DFT results

Task: estimate the r2SCAN meta-GGA result for the Y-Zn-Al compound Y2ZnAl (#225).
Answer: density of states within about 0.2 eV of the Fermi energy 0.549 states/eV per atom, mean carrier speed at the Fermi energy 4.227 10⁵ m/s, direction-averaged ωp 3.511 eV and orientation-averaged ρλ product 19.06 10⁻¹⁶ Ω m²

Task: estimate the HSE12 result for the Hf-Sc-Ag compound Hf3ScAg4 (#107).
Answer: density of states within about 0.2 eV of the Fermi energy 0.430 states/eV per atom

Task: estimate the WC result for CaCu2Ga3 (P6/mmm).
Answer: density of states within about 0.2 eV of the Fermi energy 0.252 states/eV per atom

Q: What does DFT-LDA give for cubic BaFeO3 (Pm-3m)?
A: The density of states within about 0.2 eV of the Fermi energy is 0.247 states/eV per atom, the spin polarization P close to the Fermi level is -29.78 % and the maximum spin magnetic moment on a single atom is 2.673 μ_B.

Task: estimate the DFT-LDA result for WFeCoSi (tungsten iron cobalt silicide) (#216) (on the lattice of NbFeCoSi).
Answer: density of states within about 0.2 eV of the Fermi energy 1.117 states/eV per atom, mean carrier speed at the Fermi energy 2.146 10⁵ m/s, spin polarization P close to the Fermi level -34.45 % and maximum spin magnetic moment on a single atom 1.206 μ_B

Q: What does HSE06 hybrid DFT give for the Mo-Ru compound MoRu3 (#139)?
A: The density of states within about 0.2 eV of the Fermi energy is 0.659 states/eV per atom and the mean carrier speed at the Fermi energy is 6.436 10⁵ m/s.

Q: What does HSE06 hybrid DFT give for the V-W compound VW (#38) (on the lattice of TiW) (remark: doubtful)?
A: The density of states within about 0.2 eV of the Fermi energy is 1.001 states/eV per atom.

Task: estimate the HSE06 hybrid DFT result for Nb6RhAu (Pm-3).
Answer: density of states within about 0.2 eV of the Fermi energy 0.765 states/eV per atom, Hill shear modulus 89.47 GPa, VRH Young's modulus 235.4 GPa, C11 393.1 GPa, C12 122.4 GPa and C44 67.40 GPa

Q: What does r2SCAN+SOC give for VAg (P4/nmm) (at 16 GPa)?
A: The density of states within about 0.2 eV of the Fermi energy is 0.882 states/eV per atom.

Q: What does MS1 give for ε1-Cu3Ge (Pmmn) (+2% biaxial strain in the (010) plane)?
A: The density of states within about 0.2 eV of the Fermi energy is 0.275 states/eV per atom.

Task: estimate the PBEsol+SOC result for the V-Mo-Re compound V2MoRe (#216) (on the lattice of V2MoCr).
Answer: density of states within about 0.2 eV of the Fermi energy 0.462 states/eV per atom

Q: What does r2SCAN meta-GGA give for the Sr-Ag-Ga compound Sr2AgGa3 (#25)?
A: The density of states within about 0.2 eV of the Fermi energy is 0.533 states/eV per atom, the direction-averaged ωp is 4.154 eV and the orientation-averaged ρλ product is 17.53 10⁻¹⁶ Ω m².